{"compound": "3C-SiC", "space_group": "F-43m", "system": "Ag on Si's site, 3C polytype, charge -2, spin 1/2, about C3v symmetry, nucleus: Si with 4 C at 1.84 to 1.91 Å, 1.84 Å from the atom with the most spin, mean of 3 alike", "method": "DD-PBE0 on HSE06 geometries", "remark": "the isotropic part lacks core polarization", "²⁹Si isotropic hyperfine coupling constant [MHz]": 19.9, "anisotropic ²⁹Si hyperfine constant b (A∥ = a + 2b) [MHz]": 0.15}